DFT results

hydroxylated monoclinic ZrO2(-111), with 4.5 bridging OH per nm², surface Zr atom (bonded to 6 O; 1.3 Å below the adsorbate-free surface's top heavy atom) beside the adsorbed product of the step O-H* + (O)2Zr(NMe2)2* → (O)3Zr(NMe2)* + HNMe2 (earlier: Zr(NMe2)4 binds at O-H and loses NMe2 as HNMe2, then the grafted group loses NMe2 as HNMe2 to another O-H), coverage 0.75 per nm² | PBEsol ΔSCF on r²SCAN+rVV10 geometries (remark: its lab check passed, but had no case like this; the product may have lower forms; less sure, as electrons probably drifted into a level that the hole pulls down; less sure for a transition metal in a compound) | Zr 3d5/2 relative binding energy (substrate line set to zero) 0.28 eV